Mo5W2Ta [I4/mmm], substitutional vanadium impurity at the W site, substitution level 1/8 | PBEsol | substitution energy E_sub -0.25 eV
ordered Ga0.625Al0.375P [Cm], point defect S_P (site 4 of 8), substitution level 1/16 | PET-OMat-S (machine-learned potential) | substitution energy E_sub -0.15 eV
WO3 [Pm-3m], Cd substituting for W, 1 in 8 | LDA (remark: doubtful: it includes the strain energy of another functional's geometry) | substitution energy E_sub 12.68 eV
ordered In0.25Al0.75P [R3m], point defect Tl_In, substitution level 1/4 | LDA (remark: doubtful: it includes the strain energy of another functional's geometry) | substitution energy E_sub 0.95 eV
Ga4Cu3InO8 [Pmm2], point defect Si_Ga (site 1 of 2), substitution level 1/8 | r²SCAN | substitution energy E_sub -1.29 eV
Nb2MnSi2 [P4/mbm], Sb substituting for Si, 1 in 12 | r2SCAN+rVV10 (remark: not the ground state; doubtful: it includes the strain energy of another functional's geometry) | substitution energy E_sub 2.43 eV
ordered ZrW0.5Mo0.5S4 [Pmm2], point defect P_S (next to 2 Mo and 1 Zr), substitution level 1/16 | PET-MAD-S 1.6 (machine-learned potential) (remark: doubtful: it includes the strain energy of another functional's geometry) | substitution energy E_sub 1.71 eV
AuNiTaTi [P4mm], point defect Cu_Ni, substitution level 1/8 | MACE-MPA-0 (machine-learned potential) | substitution energy E_sub 0.74 eV
AgScCa2Te4 [P2/m], point defect Cu_Ca (site 2 of 2), substitution level 1/8 | PBEsol | substitution energy E_sub 3.72 eV
monoclinic BiBa2SbO6, point defect Zn_Bi, substitution level 1/4 | rev-vdW-DF2 (remark: doubtful: it includes the strain energy of another functional's geometry) | substitution energy E_sub 0.65 eV
Sb4O5Cl2 [P21/c], Br substituting for Cl, 1 in 8 | HSE06 | substitution energy E_sub 0.31 eV
Cd6S4SeTe [P1], point defect In_Cd (next to 2 S, 1 Se and 1 Te), substitution level 1/12 | PBEsol | substitution energy E_sub 0.74 eV
ordered In0.875Ga0.125Se0.75S0.25 [Pm], point defect P_S (site 2 of 2), substitution level 1/4 | r2SCAN+D3(BJ) | substitution energy E_sub 2.15 eV
BiIn2LaTe4 [P2/m], point defect Ti_Bi, substitution level 1/4 | PET-OMat-S (machine-learned potential) | substitution energy E_sub -0.62 eV
hexagonal ZnTe [P6_3mc], point defect Fe_Zn, substitution level 1/18 | MACE-MPA-0 (machine-learned potential) | substitution energy E_sub 1.61 eV
ordered Mg0.25Zn0.75Se0.5Te0.5 [P3m1], point defect Al_Zn (next to 1 Se and 3 Te), substitution level 1/12 | MACE-MPA-0 (machine-learned potential) | substitution energy E_sub 0.24 eV
Ag2GeTe3 [Cc], Si substituting for Ge, 1 in 6 | r²SCAN | substitution energy E_sub -0.06 eV
ordered In0.25Al0.75P0.75Sb0.25 [R3m], point defect Mg_Al (next to 4 P), substitution level 1/12 | r2SCAN+D3(BJ)-ATM | substitution energy E_sub 0.24 eV
AlB2-type HfB2 [P6/mmm], Ta substituting for Hf, 1 in 8 | HSE06 | substitution energy E_sub 0.97 eV
ordered In0.6Al0.4P0.2Sb0.8 [Cm], point defect Ga_In (site 2 of 3), substitution level 1/9 | r²SCAN | substitution energy E_sub -0.01 eV
HfGe4SiN8 [R3m], point defect P_N (next to 1 Si), substitution level 1/32 | PBEsol | substitution energy E_sub 3.30 eV
ZrTi2SnS8 [P2/m], Ga substituting for Sn, 1 in 4 | r2SCAN+D3(BJ)+SOC (remark: doubtful: it includes the strain energy of another functional's geometry) | substitution energy E_sub 0.30 eV
CdLiPSe4 [I-4], point defect Zn_Li, substitution level 1/5 | PET-MAD-S 1.6 (machine-learned potential) | substitution energy E_sub 1.28 eV
Tl2AgI3 [R-3], point defect Br_I (1-fold site), substitution level 1/18 | mBEEF (remark: doubtful: it includes the strain energy of another functional's geometry) | substitution energy E_sub -0.29 eV